Computed values

Formula, Symmetry, Theory, Result
Zr2NiAl2, C2/c, r2SCAN, Ni quadrupolar coupling constant C_Q (absolute value) 12.6 MHz; highest Ni NQR frequency 6.29 MHz; Al-site V_zz -1.51 ×10²¹ V/m²; electric field gradient asymmetry η at the aluminum nucleus 0.69; Al quadrupolar coupling constant C_Q (absolute value) 5.36 MHz; highest Al NQR frequency 1.49 MHz
CaMgZn, P21/c, r2SCAN, Mg quadrupolar coupling constant C_Q (absolute value) 5.09 MHz; highest Mg NQR frequency 1.36 MHz; Zn-site V_zz -1.71 ×10²¹ V/m²; electric field gradient asymmetry η at the zinc nucleus 0.97; Zn quadrupolar coupling constant C_Q (absolute value) 5.04 MHz; highest Zn NQR frequency 1.34 MHz
MgAu3Ge, P-1, r2SCAN, Ge quadrupolar coupling constant C_Q (absolute value) 36.8 MHz; highest Ge NQR frequency 6.12 MHz
TiRuP, P-62m, r2SCAN, Ru quadrupolar coupling constant C_Q (absolute value) 30.2 MHz; highest Ru NQR frequency 8.42 MHz
RbSnBr2Cl, I4/mcm, r2SCAN+rVV10, Cl quadrupolar coupling constant C_Q (absolute value) 20.1 MHz; highest Cl NQR frequency 10.1 MHz
La8RuAl2, C2/m, r2SCAN, Al quadrupolar coupling constant C_Q (absolute value) 4.24 MHz; highest Al NQR frequency 1.17 MHz
BiSbTe3, P21/m, r2SCAN+rVV10, Sb quadrupolar coupling constant C_Q (absolute value) 43.2 MHz; highest Sb NQR frequency 12.0 MHz
Sc2Zr2BiAs, I4mm, r2SCAN, Bi quadrupolar coupling constant C_Q (absolute value) 83.2 MHz; highest Bi NQR frequency 13.9 MHz; As-site V_zz -2.91 ×10²¹ V/m²; electric field gradient asymmetry η at the arsenic nucleus 0.00; As quadrupolar coupling constant C_Q (absolute value) 21.9 MHz; highest As NQR frequency 10.9 MHz
ScPd5Al, P4/mmm, r2SCAN, Al quadrupolar coupling constant C_Q (absolute value) 1.98 MHz; highest Al NQR frequency 0.593 MHz
Sr2MgAu2, Immm, r2SCAN, Mg quadrupolar coupling constant C_Q (absolute value) 8.99 MHz; highest Mg NQR frequency 2.67 MHz
TaNiS5, Cmcm, r2SCAN+rVV10, Ta quadrupolar coupling constant C_Q (absolute value) 380 MHz; highest Ta NQR frequency 79.9 MHz
LaHfBi3, Pbcm, r2SCAN+rVV10, Hf quadrupolar coupling constant C_Q (absolute value) 1535 MHz; highest Hf NQR frequency 327 MHz